First-principles data

## CaNi4Si2 (P42/mnm), (001) surface, 9.0 Å film
r2SCAN results
work function φ: 3.9 eV

## CaMgSb2, (100) film, about 9 Å thick ({100} on the underlying tetragonal axes), with Li for the outermost Mg
LDA results
work function φ: 4.0 eV